Computed values

At the hybrid DFT (HSE06) level, BaHfS3 (space group Pnma) shows a theoretical energy band gap of 2.03 eV.
According to DFT (PBEsol), ScC (space group R-3c, no. 167) has a modulus of rigidity (G) of 79 GPa and a Young modulus of 200 GPa.
According to Boltzmann transport at a constant relaxation time (r2SCAN's bands fitted to HSE06's, with spin-orbit coupling), Zn2AuInTe4 (space group I-42m, no. 121) (temperature: 600, bands: hse06, doping: 19) has a p-type Seebeck coefficient S (10¹⁹ cm⁻³, 600 K, CRTA) of 338 uV/K, a conductivity mass of holes (p = 10¹⁹ cm⁻³, T = 600 K) of 0.51 mₑ, a Nv*K* for 10¹⁹ holes/cm³ at T = 600 K of 1.6, a (S²σ)_max for hole doping (CRTA, τ = 10 fs, T = 600 K) of 15.6 μW/(cm K²), a doping-optimized p-type power factor along the most favorable axis at 600 K for a 10 fs scattering time of 15.9 μW/(cm K²) and a p-type power factor anisotropy at 600 K (best-axis peak over worst-axis value at the same doping) of 1.1.
According to DFT (PBEsol), zinc blende GaN (temperature: 300, grain: 20) has a maximum directional κ_lat at room temperature from the phonon BTE with PBEsol force constants of 215.42 W/(m·K), an average κL at room temperature without isotope scattering (PBEsol, phonon BTE) of 303.23 W/(m·K), a τ_4ph⁻¹/τ_tot⁻¹ of heat-carrying modes (300 K, BTE, PBEsol) of 6.8 %, a thermal-conductivity-weighted median phonon mean free path Λ50 at room temperature (Boltzmann transport, PBEsol) of 282.2 nm, a PBEsol lattice thermal conductivity κa at room temperature from the Peierls–Boltzmann equation of 215.42 W/(m·K) and a b-axis lattice thermal conductivity κ_lat at room temperature (PBEsol, phonon BTE) of 215.42 W/(m·K). Experimentally, GaN (P63mc) has a thermal conductivity of 2 W/(cm K) (single crystal, 1e+18 carriers per cm³, in the basal plane, 298 K, n-type, laser flash).
At the DFT (r2SCAN) level, TiNi8Ga3 (space group Immm, no. 71) shows a bulk elastic modulus of 195 GPa.
According to G0W0 with spin-orbit coupling, GeMoN4 (space group R3m, no. 160) has a theoretical energy band gap of 1.84 eV.
According to DFT (r2SCAN), Ca6La6ScGa6Al6Hf6SbO48 (space group R-3) has a ΔHf of -3.28 eV per atom.
At the hybrid DFT (HSE06) level, LiAlSiS4 (space group I-4, no. 82) shows a theoretical energy band gap of 4.45 eV.
According to DFT (r2SCAN), LiCo3Ni4Si14 (space group Immm, no. 71) has a magnetic moment per atom of 0.00 μB per atom.
According to r2SCAN+U, TiTa2O3 (space group P4/mmm, no. 123) has an average volume per atom of 12.0 Å³/atom.
At the HSE06+D3 level, ordered In0.5Al0.5S (space group R3m, no. 160) shows an average volume per atom of 22.9 Å³/atom.
At the DFT (r2SCAN) level, AgTiS2 (space group P63/mmc) shows a ΔHf of -1.06 eV per atom.
According to vdW-DF-cx, Lu3SbTe2 (space group P-3m1, no. 164) has a density of 9.28 g/cm³, a decomposition energy (negative if stable) of 7 meV atom⁻¹ and a DOS at EF of 0.42 per eV per atom.
At the r2SCAN+rVV10 level, C11H10BN2F3 (space group P1, no. 1) shows a modulus of rigidity (G) of 4 GPa and a Young modulus of 12 GPa.
At the r2SCAN+rVV10 with independent particles and HSE06's gap, where absorption reaches 1 per μm level, TcI3 (space group Pmmn, no. 59) (gap: HSE06, wavelength: 589, thickness: 30) shows a photon energy at which the absorption coefficient reaches 1 μm⁻¹ of 1.43 eV.
According to DFT (r2SCAN), InS (space group R3m, no. 160) has a density of 4.92 g/cm³ and a cohesive energy (E_coh) of 3.28 eV per atom. When InS (Pnnm) is measured, the density is 5.18 g/cm³.
According to Boltzmann equation in PET-MAD, on a structure that the potential relaxed and DFT didn't, Sr3HgHf2Zr2O12 (space group P1, no. 1) (temperature: 300) has an off-diagonal share of the lattice thermal conductivity at room temperature in an MLIP-based BTE calculation of 31.21 %, a fraction of the scattering of heat-carrying phonons arising from four-phonon (4ph) processes at room temperature in a Boltzmann transport calculation with a machine learning interatomic potential (MLIP) of 7.4 %, a MFP below which phonons contribute 50% of κ_lat at room temperature (ML potential, BTE) of 3.7 nm, a lattice thermal conductivity along the a axis at room temperature from the Boltzmann transport equation with a machine learning interatomic potential of 1.95 W/(m·K), a κph,b (300 K, MLIP + BTE) of 2.02 W/(m·K) and a c-axis lattice thermal conductivity at room temperature from the Boltzmann transport equation with a machine-learned potential of 1.93 W/(m·K).
According to r2SCAN+rVV10, Ag2GeTe2Se (space group Cmc21, no. 36) has a magnetic moment per atom of 0.00 μB per atom.
According to hybrid DFT (HSE06), BSe (space group R-3m) has a theoretical energy band gap of 2.64 eV.
According to r2SCAN+rVV10, MgAlSbTe (space group R3m) has a magnetic moment per atom of 0.00 μB per atom.
At the hybrid DFT (HSE06) level, HgTe7 (space group P3121) shows a theoretical min. direct gap of 1.19 eV.
At the phonons alone in r2SCAN, at 300 K level, YbNiSi2 (space group Cmcm, no. 63) shows an electron MFP at room temperature from r²SCAN of 6.3 nm.
According to DFT (r2SCAN), Ta2O3F3 (space group R-3m) (wavelength: 633, thickness: 10) has a polarization-dependent reflectance difference (633 nm) of 68 points.
According to r2SCAN+rVV10, InSbS3 (space group R-3m, no. 166) has a density of 4.73 g/cm³ and a cohesive energy (E_coh) of 3.40 eV per atom.
According to DFT (r2SCAN), Ba4AgHgGeSb (space group R3m) has a ΔHf of -0.75 eV per atom.
At the DFT (r2SCAN) level, AuGe (space group Cmcm, no. 63) shows a modulus of rigidity (G) of 21 GPa and a Young modulus of 58 GPa.
According to hybrid DFT (HSE06), Tm3Lu5O12 (space group R-3, no. 148) (remark: 4f levels left out) has a theoretical min. direct gap of 5.40 eV and a theoretical band gap in the presence of spin-orbit coupling of 5.30 eV.
According to Boltzmann equation in r2SCAN+rVV10, Sr2PtAs2 (space group Cmc21, no. 36) (temperature: 300) has a directionally averaged lattice thermal conductivity κL at room temperature from the r2SCAN phonon BTE of 3.00 W/(m·K), a minimum over directions of the lattice thermal conductivity κl at room temperature from r2SCAN Boltzmann transport of 1.78 W/(m·K), a r2SCAN Boltzmann-transport lattice thermal conductivity anisotropy (highest/lowest direction) at room temperature of 2.78, a mean relative phonon linewidth at room temperature (BTE, r2SCAN) of 1.48 % and a proportion of κL due to wave-like phonon tunnelling at room temperature (Boltzmann equation, r2SCAN) of 3.46 %.
At the r2SCAN+rVV10 level, Mg8CuAg7Sb8 (space group F-43m, no. 216) shows a ΔHf of -0.26 eV per atom.
At the r2SCAN, from the optical spectrum level, Sr3La2Bi2Sc2O7 (space group I4/mmm, no. 139) shows a Drude plasma frequency of 3.61 eV.
At the r2SCAN+U level, tetragonal CeVO4 (space group I41/amd, no. 141) shows a density of 4.79 g/cm³ and a decomposition energy (negative if stable) of -38 meV atom⁻¹. Experimentally, CeVO4 (I41/amd) has a density of 4.76 g/cm³ (kusuite, tetragonal).
At the DFT (r2SCAN) level, Nb4SiSb2 (space group I4/mcm, no. 140) shows a bulk elastic modulus of 130 GPa.